DFT (PBE) run on TiSnTe4 (space group P3m1, #156) (remark: doubtful: it includes the strain energy of another functional's geometry) finished: formation enthalpy = -0.35 eV per atom